[GFN1-xTB (tight binding)] Ga4Al2As5P (C222, orthorhombic): bulk modulus = 61 GPa
[PET-OMat-S+D3(BJ) (machine-learned potential)] ScGaAl2N4 (Pm, monoclinic): bulk modulus = 174 GPa
[PBEsol] TiCo6Si6 (P6/mmm, hexagonal): bulk modulus = 224 GPa
[PBEsol] HfSi2O6 (C2/c, monoclinic): bulk modulus = 98 GPa